According to DFT-PBEsol, InTaO4 (F-43m) has a calculated band gap of 4.22 eV.
According to vdW-DF-C09, Zn4SSeTe2 (Pmm2) has a volume of 20.5 Å³/atom.